Simulation summary

Calculations on an In atom (neighbours O at 2.13, 2.14, 2.16 and 2.18 Å; H at 1.77 Å; nearest metal In at 3.18 Å; 1.77 Å from the defect) at interstitial H (charge -1; as H on metal; nearest metals In at 1.8 Å, In at 2.0 Å, Ga at 3.3 Å, Ga at 3.4 Å and Ga at 3.5 Å) in amorphous indium gallium oxide with an atomic In:Ga ratio of 3:1 with HSE06 on r2SCAN geometries (remark: such values missed their lab check, which had only other elements; a learned potential made the glass; usually not the lowest form at this charge; includes a lasting rearrangement of the glass) yield an indium-115 quadrupolar coupling C_Q of -256 MHz and an EFG asymmetry parameter η of 0.20.
Calculations on a two-atom system of uncharged Li and Mn in free space (lowest electronic state found, classical scattering by the repulsive part of the potential, by centre-of-mass energy) with scalar-relativistic MP2 (remark: not checked against measurements; less sure, as one determinant describes the pair poorly) yield a σMT(E = 100 eV) of 1.49 Å², a σMT(E = 300 eV) of 0.734 Å², a σMT(E = 1000 eV) of 0.297 Å² and a σMT(E = 3000 eV) of 0.111 Å².
With PBEsol (partly with r2SCAN force constants) + T-matrix and Boltzmann transport, we obtain for a vacancy on O's site in wurtzite ZnO (P63mc) (neutral, 1e20 defects/cm³, averaged over directions) (remark: the same calculation in r2SCAN missed its lab check; a lower structure may have been missed; this charge state may not be the stable one) a lattice thermal conductivity reduction at 300 K of 30 % and an additional thermal resistivity at 300 K of 9.3 m K/kW.
With r2SCAN+rVV10, we obtain for a Si dangling bond (backed by two O and one Si) near the interface of SiO2 on Si0.75Ge0.25(110) strained to Si (1.4 Å into the amorphous SiO2 from interface 1, total charge 0, reaction: Si-H + HF → Si-F + H2) (remark: one path at one site in one model; the products have a lower arrangement; not checked against measurements) a reverse activation energy of 2.07 eV and a total-energy change from initial to final state of -0.62 eV.
With LAK with a full core hole on r2SCAN geometries, we obtain for an O atom (neighbours Zn at 1.83 Å (which has 3 O), Zn at 1.90 Å (4 O), Zn at 1.96 Å (4 O)) in a-In–Ga–Zn–O with cation ratio In:Ga:Zn = 1:3:6 (defect-free, quenched sample 1, 1 eV broadening, energy scale calibrated to ZnO's measured peak) (remark: such values missed their lab check; a learned potential made the glass) a rising-edge energy at 0.25 Mb in the O K-edge absorption spectrum of 531.50 eV, a normalized first moment of the O K-edge XAS spectrum over 528–548 eV of 538.43 eV, a position of the 1st of 3 absorption peaks at the O K edge of 533.1 eV, an O K-edge absorption peak energy (2nd of 3 peaks) of 537.2 eV and an energy of the 3rd of 3 absorption maxima at the oxygen K edge of 544.0 eV.
Calculations on polar orthorhombic (Pca21) Hf0.5Zr0.5O2 with Sc on 6.25% of the cation sites and compensating vacancies on 1.56% of the O sites ((111) film at +2% biaxial strain, one quasi-random Hf15Zr15Sc2O63 cell, single domain, axis 1 the long one and 3 along the polarization as counted from fluorite) with LDA (remark: not checked against measurements) yield an effective d33 of a film clamped by its substrate, along the film normal of 0.88 pm/V.
Calculations on an O atom (bonded to 2 In and 1 Ga; 1.97 Å from the defect) at interstitial H (charge +1; as a hydroxyl; nearest metals Zn at 2.4 Å, Zn at 2.5 Å, In at 2.8 Å, Ga at 3.0 Å and In at 3.1 Å) in amorphous In-Ga-Zn oxide (In:Ga:Zn = 2:1:2) with r2SCAN (remark: such values missed their lab check; a learned potential made the glass) yield a ¹⁷O C_Q of 3.35 MHz and an EFG asymmetry parameter η of 0.25.
Calculations on gaseous Ni(acac)2⁺ (doublet, cation of: bis(acetylacetonato)nickel) with ωB97X-D3(BJ) (remark: a ground state's spin is unsure) yield a Ni partial atomic charge (Hirshfeld) of 0.34 e, a least positive Hirshfeld charge on one acetylacetonato ligand of 0.06 e, a most positive Hirshfeld charge on one acetylacetonato ligand of 0.60 e, a Hirshfeld Nα − Nβ for the Ni atom of 0.05, a lowest Hirshfeld spin population on one acetylacetonato ligand of 0.01 and a highest Hirshfeld spin population on one acetylacetonato ligand of 0.94.
Calculations on the aqueous cleavage of the Si-O bond of Si(OSi(OH)3)2(OH)-OSi(OH)3 (a cluster model of SiO2) by HF2⁻ (3 further explicit waters, etchant at 1 mol/L, associative path) with ωB97M-V/SMD//B3LYP-D4 (remark: this method missed its lab check) yield a Gibbs free energy barrier at 25 °C (largest rise from the reactants or any preceding minimum) of 52.1 kJ/mol, a log10 of the per-bond transition state theory rate in s⁻¹ at 25 °C in 1 M etchant of 3.7 and a log_10 of the per-bond second-order Eyring rate constant (M⁻¹ s⁻¹) at 25 °C in the dilute limit of 5.3.
Calculations on interstitial F in In4AsP3 (P-43m) (an ordered alloy, with the pure elements as reservoirs) with HSE06 (remark: a lower state may be missing; not checked against measurements) yield an E_form (EF at midgap) of -2.31 eV, an equilibrium charge state for a mid-gap Fermi level of -1 e, a charge-state +1 formation energy (EF at the VB maximum) of -2.12 eV and a charge-state -1 formation energy (EF at the VB maximum) of -1.74 eV.
With RPBE ΔSCF on r2SCAN+rVV10 geometries, we obtain for a surface Co atom (bonded to 4 Si, and to N of the adsorbate; 0.7 Å above the adsorbate-free surface's top heavy atom) beside reacted N2O (split into N2 (on Co) and O (on Si)) on bare CoSi2(111), ending in a Si-Co-Si trilayer (coverage 0.91 per nm²) (remark: its lab check passed, but had no case like this; other products may be lower) a Co 2p3/2 CLS relative to the substrate component of -0.34 eV.
With PBEsol ΔSCF on r2SCAN geometries, we obtain for a Hf atom (bonded to 7 O at 2.02 to 2.49 Å; 2.4 Å from the defect's centre; 3.0 Å into the amorphous HfO2 from the electrode's outer plane) at an O vacancy (2.0 Å into the amorphous HfO2 from the electrode's outer plane) in a stack of a-HfO2 between two TaN(001) contacts (4.8 extra O/nm²) (remark: atoms' shifts narrowly missed their lab check; one small model of the interface; the stack has a lower, rebuilt form; includes a wider rearrangement of the stack; atoms move off their sites; a lower structure may be missing; a final state screened by an electron from the metal, up to 1 eV under the poorly screened one; the frozen core made Hf's shifts 21% too large in test molecules) a Hf 4f BE shift vs. the same atom without the defect of 0.12 eV, an initial-state term of ΔEB(Hf 4f) relative to the same atom in the defect-free model of 0.29 eV and a final-state contribution to the Hf 4f core-level shift relative to the same atom without the defect of -0.17 eV.
Calculations on Al at the (11-23)[1-100] symmetric tilt grain boundary of hcp Ru (one solute atom per 0.83 nm²) with PBEsol (remark: the same calculation in r2SCAN missed its lab check) yield an energy change on moving the solute from a substitutional site in bulk Ru to the most stable segregation site of -0.84 eV.
With r2SCAN, we obtain for monoclinic (P21/c) ZrO2 with La on 12.5% of the cation sites and compensating vacancies on 3.12% of the O sites, with the dopants clustered on neighbouring sites (stress-free, Zr28La4O62 cell) (remark: a more distorted form of the stress-free monoclinic phase is lower) a mean strain-clamped static permittivity, electronic plus ionic of 24.8, a smallest principal component of the clamped static dielectric tensor of 21.0, a middle eigenvalue of the static dielectric tensor at fixed strain of 24.0 and a largest principal static dielectric constant at fixed strain of 29.5.
Calculations on the band of the bend of SiH bonded to three C (mixed with the motion of the slab's own bonds; skeletal bend at C bonded to four Si; the 3rd highest in wavenumber of 3 such; one mode per cell) at the reacting site after the step SiH4(g) → SiH3* + H* (at two bonded surface atoms (bare Si and bare C)) on otherwise H-saturated 4H-SiC(11-20) surface (1.1 nm² cell) with r2SCAN+rVV10 (remark: not checked against measurements; the product may have lower forms; less sure, as it couples to atoms that were held) yield an infrared intensity per cell for polarization perpendicular to the surface of 0.9 km/mol.
Calculations on YPd2Ga (#62) (r2SCAN structure, axes c < b < a) with HSE06 + Boltzmann transport with a constant mean free path (remark: the same calculation in r2SCAN missed its lab check) yield an ordinary RH (B ∥ a, B → 0, 295 K) of 1.49 ×10⁻¹⁰ m³/C, a normal Hall coefficient at 295 K (low field along b, negative for n-type conduction) of 2.77 ×10⁻¹⁰ m³/C, an ordinary weak-field Hall coefficient at 295 K with the field along the c axis (negative for electron-like carriers) of 3.63 ×10⁻¹⁰ m³/C and an ordinary ⟨RH⟩ (295 K, B → 0, orientation average) of 2.63 ×10⁻¹⁰ m³/C.
Calculations on one He atom in amorphous Si46N32C26H28 (SiCN:H, [H] = 21 at.%) with transition-state theory on rev-vdW-DF2 on r2SCAN+rVV10 geometries (remark: not checked against measurements; the glass is a bond-switching model; uncertain by an order of magnitude or more; a real film may be far more permeable) yield a common logarithm of the infinite-dilution permeability in mol m⁻¹ s⁻¹ Pa⁻¹ at T = 25 °C (median of 5 supercells) of -25.5, a common logarithm of the infinite-dilution permeability in mol m⁻¹ s⁻¹ Pa⁻¹ at T = 200 °C (median of 5 supercells) of -21.0 and a common logarithm of the infinite-dilution permeability in mol m⁻¹ s⁻¹ Pa⁻¹ at T = 400 °C (median of 5 supercells) of -18.7.
With r2SCAN+rVV10, we obtain for bis(cyclopentadienyl)dimethylhafnium adsorbed on amorphous HfO2 film surface with an areal OH density of 6.7/nm² (1.19 nm² cell) (remark: one patch of a glass that a learned potential made) a shortest adsorbate–surface C–H distance (C of the adsorbate, H of the surface) of 2.28 Å and a net molecular charge in the adsorbed state (Bader partitioning) of 0.01 e.
With r2SCAN+rVV10, we obtain for W_5 on single-layer MoSe2 (unreacted with the surface) (remark: this method missed its lab check) an energy of the heaped or upright form less the flat-lying form of -2.51 eV.
Calculations on the reaction BHCl2* → BHCl* + Cl* on W(110) with r2SCAN+rVV10//rev-vdW-DF2 (remark: the same calculation in rev-vdW-DF2 missed its lab check) yield an activation energy (Ea) relative to the adsorbed reactant state of 0.06 eV and a transition-state energy relative to the gas-phase reactant of -2.73 eV.
With PBEsol + Boltzmann transport with a constant mean free path, we obtain for α-WB (#141) (r2SCAN structure) (remark: the same calculation in r2SCAN missed its lab check) a 295 K Hall concentration (unsigned, from the mean Hall coefficient) of 5.02 ×10²² cm⁻³ and a Hall mobility μH at 295 K per nanometer of mean free path of 1.19 cm²/(V s).
With r2SCAN, we obtain for CsCl-type TiRu (r2SCAN structure) a product of bulk resistivity and electron mean free path, ρ₀λ, for constant mean free path of 16.5 ×10⁻¹⁶ Ω m².
With HSE06 ΔSCF on r2SCAN geometries, we obtain for the vacancy–Si complex (VO–SiGe) in rutile GeO2 (charge +2, atom: Ge with 5 O at 1.77 to 1.87 Å, 2.1 Å from the defect) (remark: such values missed their lab check) a ΔEB(Ge 2p) relative to the perfect crystal of 1.05 eV.
Calculations on the reaction Rh(acac)(CO)2* → Rh(CO)2* + acac* on Rh(111) precovered with 5.1 H per nm² (1.57 nm² cell, acac: acetylacetonate) with rev-vdW-DF2 (remark: DFT didn't follow the whole path) yield a r(Rh···O) of the scissile bond in the transition structure of 2.43 Å, a ν‡ (magnitude of the imaginary frequency, fixed slab) of 140 1/cm, a q_Bader(ads) at the TS of -0.66 e and a ZPVE correction to the forward barrier height of -0.07 eV.